Calculated properties

compound, symmetry, theory, remark, excess enthalpy over a mechanical mixture of P63/m SiSb2O7 and P63/m SiAs2O7 [meV/atom]
Si2SbAs3O14, "P3, No. 143", PBE+D2, doubtful: it includes the strain energy of another functional's geometry, 7.485
SiSbAsO7, "P63, No. 173", GGA-PBEsol, doubtful: the cell and its end members may not have kept one structure, 17.45